Simulation summary

CH₂OH adsorbate on Rh(211) precovered with acetylacetonate (acac) at an areal density of 1.7 nm⁻², 1.78 nm² cell, acac: acetylacetonate; optB88-vdW//rev-vdW-DF2 (remark: the same calculation in rev-vdW-DF2 missed its lab check on clean surfaces; the clean surface's cell may differ in width); change in adsorbate binding energy from the clean surface (positive = weakened, negative = strengthened): 0.00 eV
F–Si(100)(2×1) with one Si–F bond per dimer atom, surface F atom (bonded to Si, and to Al of the adsorbate; 0.1 Å above the adsorbate-free surface's top heavy atom) beside reacted AlEt3 (split into C4H10AlF (with F from the slab, on F) and C2H5 (on Si)), surface coverage 0.85 nm⁻²; PBEsol ΔSCF on r2SCAN+rVV10 geometries (remark: its lab check passed, but had no case like this; other products may be lower); binding energy Eb of the fluorine 1s level with respect to the vacuum level of the surface without adsorbates (calibrated to one measured line): 692.73 eV
α-cristobalite SiO₂(101) surface with 4.9 F atoms per nm², C atom (in C9H17N2Zr; bonded to 3 H and N; one of 4 alike) of reacted ZrCp(NMe2)3 (split into C9H17FN2Zr (with F from the slab, with no bond to the surface) and C2H6N (on Si)), surface coverage 0.61 nm⁻²; HSE06 ΔSCF on r2SCAN+rVV10 geometries (remark: not checked against measurements; other products may be lower); XPS chemical shift of C 1s relative to carbon bonded to 3 H and N in gaseous cyclopentadienyl tris(dimethylamino)zirconium: 0.46 eV
adsorbate-free amorphous HfO₂, ligand transfer O* + SOCl2 → O-SOCl* + Cl*, which hands Cl to a top Hf atom (originally bonded to 5 O), surface area of 1.19 nm² per cell; rev-vdW-DF2//r2SCAN+rVV10 (remark: not checked against measurements; one patch of a glass that a learned potential made; other bonds change too); energy of reaction, separated reactants to product: -3.18 eV
reaction Ru(acac)2* → Ru(acac)* + acac* on Al-terminated RuAl(100) precovered with 7.4 Al per nm², 1.61 nm² cell, acac: acetylacetonate; rev-vdW-DF2 (remark: this method missed its lab check on clean surfaces' barriers; the surface itself rearranges); ETS − E(separately adsorbed products): 1.20 eV
polar o-ZrO₂ co-doped on the cation sublattice with Ge (3.12%) and Ce (3.12%), unstressed, one Zr₃₀GeCeO₆₄ special quasi-random structure, single-domain, long axis labelled 1, positive 3 along the polarization relative to the fluorite parent phase; DFT (PBEsol) (remark: not checked against measurements); piezoelectric modulus d33: -2.7 pm/V; piezoelectric modulus d31: -3.0 pm/V; piezoelectric modulus d32: -3.1 pm/V; piezoelectric modulus d15: -3.3 pm/V; piezoelectric modulus d24: 11.2 pm/V; effective thin-film piezoelectric constant d33,f, clamped in plane, along c: -4.61 pm/V
theta-Al₂O₃, Hf_Al–Si_Al pair, charge +1, spin 1/2, on the Al site with 4 O at a mean 1.77 Å and the Al site with 6 O at a mean 1.93 Å, about Cs symmetry, nucleus: O with 1 Si at 1.63 Å and 2 Al at 1.97 Å, 3.4 Å from the atom with the most spin; r2SCAN on HSE06 geometries (remark: this charge is never the stable one; in a test radical the isotropic part was over 25% off the all-electron value); ¹⁷O isotropic hyperfine coupling constant: -29.4 MHz; ¹⁷O anisotropic HFCC A_aniso (A∥ = A_iso + 2A_aniso): -2.39 MHz
Si-Si bond cleavage in SiH(SiH₃)₂-SiH₃ (a cluster model of silicon) by OH⁻ in aqueous solution, 2 extra explicit H2O, [etchant] = 1 M, associative pathway; DLPNO-CCSD(T)/CBS//B3LYP-D4 plus ωB97M-V/SMD solvation (remark: this method missed its lab check); Gibbs energy of activation at 25 °C taken as the largest increase from the reactants or any preceding minimum: 54.5 kJ mol⁻¹; decadic logarithm of the Eyring–Polanyi rate per bond in s⁻¹ at 25 °C with etchant at 1 mol dm⁻³: 3.2
cubic BAs in F4̄3m, C_As–V_B pair, charge 0, C3v symmetry, local vibrational mode: the 4th highest of 5, in a phonon gap; r2SCAN meta-GGA (remark: its lab check passed, but had no case like this; a nearby empty level may soften the modes too much; another spin is lower in r2SCAN); harmonic vibrational frequency: 422 cm^-1; harmonic frequency with ¹³C substituted for ¹²C at the defect C atom: 413 cm^-1
Sb/Ir(100) (single adatom); r2SCAN+rVV10; adatom–Ir bond length (shortest) at the most stable site: 2.69 Å; height h at the preferred adsorption site, above the top atom of the clean surface: 1.89 Å; Bader partial charge at the energetically preferred site: 0.55 e; magnitude of the adatom's Hirshfeld magnetic moment (spin only) at the lowest-energy site: 0.00 μB
polar orthorhombic (Pca21) ZrO2 with Zn on 3.12% of the cation sites and compensating vacancies on 1.56% of the O sites, clamped to the polar phase's (001) plane at -2% biaxial strain, in its own lowest orientation, one quasi-random Zr31ZnO63 cell; r2SCAN+rVV10 (remark: not checked against measurements); relative energy with respect to the ferroelectric Pca2_1 film: -24.0 meV per formula unit
clean AlN(101̄0) surface, ordered monolayer of the carboxylic acid C12H22O2 (R-COOH → RCOO* + H*, R = undec-10-enyl, H* on a surface anion), molecules packed at 3.24 per nm², 1 to a cell; rev-vdW-DF2 (remark: not checked against measurements); grafting energy per molecule from the vapour onto the ungrafted surface (favourable when negative): -5.31 eV; monolayer formation energy per unit area from the uncoated surface and the gas (negative if favourable): -17.2 eV/nm²
a-In–Ga–Zn–O with cation ratio In:Ga:Zn = 2:1:2, Zn atom (bonded to 5 O; to 4 O without the defect; 2.52 Å from the defect) at interstitial H (charge +1; as a hydroxyl; nearest metals Zn at 2.4 Å, Zn at 2.5 Å, Zn at 2.5 Å, In at 2.6 Å and In at 3.0 Å); LAK on r2SCAN geometries (remark: such values missed their lab check; a learned potential made the glass; includes a lasting rearrangement of the glass); ⁶⁷Zn NQCC (C_Q): -12.8 MHz
a-In–Ga–Zn–O with cation ratio In:Ga:Zn = 1:2:1, O atom (bonded to 1 In, 1 Ga and 1 Zn; 3.26 Å from the defect) at an O vacancy with one H 3.9 Å away (charge -1; as H on metal; the missing O was bonded to 1 In and 2 Ga; the metals nearest to the vacant site are In at 1.4 Å, Ga at 1.7 Å, Zn at 2.2 Å, Ga at 2.8 Å and Zn at 3.6 Å); LAK on r2SCAN geometries (remark: such values missed their lab check; a learned potential made the glass; metals trap two of the electrons, and in HSE06 such forms are almost never as stable as charge +1); oxygen-17 quadrupolar coupling C_Q: -3.28 MHz
gas-phase ligand exchange CpNi(allyl) + SiCl(CH₃)₃ → CpNiCl + Si(CH₂CHCH₂)(CH₃)₃; ωB97X-D3(BJ); r(Ni–C) of the reacting bond in the first reactant: 1.94 Å; Ni-C Mayer BO (reacting bond, reactant 1): 1.96; q_Hirshfeld(Ni) in the first reactant: 0.10 e; internuclear distance of the reacting Si–Cl bond in the second reactant: 2.08 Å; Mayer bond order of the reacting Si-Cl bond in the second reactant: 1.09; Hirshfeld partial charge on the Si atom of the second reactant: 0.39 e
Fe on Zr's site in free-standing monolayer 1T-ZrS2; r2SCAN+rVV10 (remark: not checked against measurements); formation energy when neutral (from bcc Fe and hcp Zr): 5.37 eV
the reaction CH3CH2OH* → CH3CH2O* + H* on Mo(110) precovered with 8.9 Cl per nm², 1.12 nm² cell; harmonic transition-state theory on rev-vdW-DF2 (remark: this method missed its lab check on clean surfaces' barriers); log10 of the forward rate coefficient in s⁻¹ at 200 °C: 4.2; log10 of the forward rate coefficient in s⁻¹ at 300 °C: 5.3; log10 of the forward rate coefficient in s⁻¹ at 400 °C: 6.1; log10(reaction probability per collision from the gas) at 300 °C, site blocking by the layer ignored: -8.2
a-InGaZnO₄, H atom (neighbours Zn at 1.68 Å (which has 3 O), In at 1.98 Å (6 O); nearest O at 2.41 and 2.74 Å) at an O vacancy with one H 4.1 Å away (charge 0; as H on metal; the missing O was bonded to 2 In, 1 Ga and 1 Zn; the metals nearest to the vacant site are In at 1.9 Å, In at 2.1 Å, Zn at 2.2 Å, Ga at 3.3 Å and Ga at 3.4 Å); LAK on r2SCAN geometries (remark: a learned potential made the glass; it may ionize in a larger cell; this form is never the stable one in HSE06); atomic s spin population ρs in the PAW sphere: 0.003 electrons
(2×1)-reconstructed bare diamond(100) surface with unbuckled dimers, C atom (in C2H5O; bonded to 2 H, O and C) of reacted EtOH (split into C2H5O (on C) and H (on C)), surface coverage 0.99 nm⁻²; HSE06 ΔSCF on r2SCAN+rVV10 geometries (remark: other products may be lower); binding energy Eb of the carbon 1s level with respect to the vacuum level of the surface without adsorbates (calibrated to one measured line): 291.66 eV; C 1s core-level shift with respect to the substrate line: 0.66 eV
4H-SiC, Al_Si–Si_C pair, 4H, charge +1, sites Si[4 C, 1.88–1.89 Å] and C[4 Si, 1.89 Å]; r2SCAN meta-GGA; 2-atom average of the C net atomic charge (Bader) at 4.4 Å from the defect center: -2.69 e; Bader charge of one Si atom 5.5 Å from the defect center: 2.71 e
reaction N₂O* → N₂* + O* on Ru(0001) precovered with 1.3 DMBD per nm², 1.59 nm² cell, dmbd: 2,3-dimethylbutadiene; RPBE//rev-vdW-DF2 (remark: the clean surface's value is doubtful; the clean surface's cell may differ in width); transition-state energy relative to that on the clean surface, both referenced to the gas phase: 0.05 eV
the reaction Ni(CH2CHCH2)(Cp)* → Ni(CH2CCH2)(Cp)* + H* on Si-terminated NiSi2(111) precovered with 5.2 H per nm², 1.15 nm² cell; optB88-vdW//rev-vdW-DF2 (remark: the same calculation in rev-vdW-DF2 missed its lab check on clean surfaces' barriers; the saddle is mainly another motion than the bond's breaking); forward barrier Ea,fwd, referenced to the adsorbed reactant: 1.33 eV; transition-state energy referenced to the vapor-phase reactant: -0.33 eV
complex of hydrogen with silicon-site boron close to where HfO₂ meets (001)-oriented Si, 8.6 Å inside the Si from interface 1, where its top (001) surface meets HfO₂; HISS (remark: one site in one model; shallow levels aren't counted); stable charge state throughout the Si band gap: 0.00 e
hydroxylated anatase TiO₂(001) at a terminal-OH coverage of 4.7 per square nanometre, band of the Ti-O stretch of OH bonded to Ti (mixed with the bend of OH bonded to Ti; torsion of OH bonded to Ti; the higher in wavenumber of 2 such; 4 modes per cell), in-plane cell area of 1.3 nm²; rev-vdW-DF2 (remark: such values missed their lab check in r2SCAN+rVV10; the real surface's full reconstruction is left out); intensity-weighted centroid of the harmonic frequencies: 808 cm^-1
outward diffusion of H at the Si-terminated hexagonal MoSi₂(101̄1) surface, most weakly bound H of a 9.8 atoms/nm² adlayer (7 per cell), others left on the surface, from its most stable site ≤2.15 Å deep to the most stable surface site, no tunneling; rev-vdW-DF2 + harmonic transition-state theory (remark: not checked against measurements); log10 k (k in s⁻¹) at 200 °C: 11.5; log10 k (k in s⁻¹) at 300 °C: 11.8; log10 k (k in s⁻¹) at 400 °C: 12.0
amorphous Ga-Zn oxide (Ga:Zn = 1:5), O atom (neighbours Ga at 1.87 Å (which has 4 O), Zn at 1.91 Å (3 O), Zn at 2.07 Å (4 O), Zn at 2.10 Å (4 O); 2.84 Å from the defect) at an O vacancy (charge +2; the missing O was bonded to 4 Zn; nearest metals Zn at 1.9 Å, Zn at 2.4 Å, Zn at 2.7 Å, Zn at 2.8 Å and Ga at 3.1 Å); LAK with a full core hole on r2SCAN geometries (remark: such values missed their lab check; a learned potential made the glass; includes a lasting rearrangement of the glass); shift in the O K-edge absorption threshold with respect to the same atom without the defect: -0.29 eV; change in oxygen K-edge X-ray absorption centroid energy from that of the same atom without the defect: 0.25 eV
zinc-blende CdS in F-43m, interstitial Pt; HSE06 hybrid DFT (remark: a lower state may be missing; spin-orbit coupling matters here, and is left out; less sure for a partly filled d or f shell; this method missed its lab check); charge-state transition level (+/2+) referenced to the VBM: 0.31 eV; charge-state transition level (+/2+) under the CBM: 1.80 eV; charge-state transition level (0/+) referenced to the VBM: 0.85 eV; charge-state transition level (0/+) under the CBM: 1.26 eV
the aqueous cleavage of the Zn-Te bond of Zn(OH)(H2O)2-TeH (a cluster model of ZnTe) by HCl, 3 further explicit waters, etchant at 1 mol/L, its parts already together, a path on which the metal first binds the new group; LC-ωPBE-D3(BJ)/SMD//B3LYP-D4 (remark: this method missed its lab check; includes the metal's uptake of water; the metal may hold too few waters); ΔGRC relative to isolated reactants (T = 25 °C): -56.1 kJ mol⁻¹; Gibbs free energy of the first transition state (Zn-Cl bond formation) relative to the separated reactants at 25 °C: -37.4 kJ mol⁻¹; ΔG(separated reactants → intermediate) at 25 °C, with the bond still intact and a new ligand other than water on the metal: -75.6 kJ mol⁻¹; Gibbs free energy of the product complex relative to the separated reactants at 25 °C: -35.1 kJ mol⁻¹
β-Si₃N₄(0001) (6.0 NH₂/nm², 6.0 NH/nm²), Hf atom (in Cl5H5HfN3Si2; bonded to 3 N, and to 4 N of the surface) of the adsorbed product of the step Hf-N-H* + Si2Cl6 → Hf-N-Si(SiCl3)Cl2* + HCl (earlier: HfCl4 binds at N-H and loses Cl as HCl, then NH3 replaces the grafted group's Cl with NH2, releasing HCl (three times); SiCl3 = trichlorosilyl), surface coverage 0.67 nm⁻²; PBEsol ΔSCF on r2SCAN+rVV10 geometries (remark: its lab check passed, but had no case like this; its calibration, in a metal, may not carry over; the product may have lower forms; less sure for a transition metal in a compound); binding energy Eb of the hafnium 4f7/2 level with respect to the vacuum level of the surface without adsorbates (calibrated to one measured line): 19.08 eV
bare Si0.5Ge0.5(100), with buckled dimers (p(2×2)), surface Ge atom (bonded to 3 Si, and to Zn of the adsorbate; 0.4 Å below the adsorbate-free surface's top heavy atom) beside reacted ZnEt2 (split into C2H5Zn (on Ge) and C2H5 (on Si)), coverage 0.82 per nm²; r2SCAN ΔSCF on r2SCAN+rVV10 geometries (remark: its lab check passed, but had no case like this; one random arrangement of the alloy; a 3p hole stands in for the 3d one; other products may be lower); binding energy Eb of the germanium 3d5/2 level with respect to the vacuum level of the surface without adsorbates (calibrated to one measured line): 33.81 eV; Ge 3d5/2 core-level shift with respect to the substrate line: -0.11 eV; initial-state Ge 3d5/2 chemical shift referenced to the substrate signal: -0.19 eV; final-state component of the Ge 3d5/2 CLS (referenced to the substrate line): 0.08 eV
amorphous Ga2O3, Ga atom (bonded to 6 O at 1.92 to 2.15 Å), defect-free, quenched sample 7; r2SCAN meta-GGA (remark: such values missed their lab check; a learned potential made the glass); ⁷¹Ga quadrupole coupling C_Q (eQV_zz/h): 18.4 MHz; EFG asymmetry parameter η: 0.60
ScAl in Pm-3m, La migration by the vacancy mechanism, starting from La on Al's site and a vacancy of Al, whose lowest pair has La moved to Sc's site, rich limits set by the pure elements or spontaneous vacancies, ignoring other compounds; PBEsol on r2SCAN geometries (remark: the same calculation in r2SCAN missed its lab check; the whole cell distorts, so it may depend on the cell's size; may not be converged with the cell's size; an upper bound; diffusion in real samples may be far faster); Ea for diffusion, equilibrium cv, Sc-rich: 2.59 eV; Ea for diffusion, equilibrium cv, Al-rich: 3.52 eV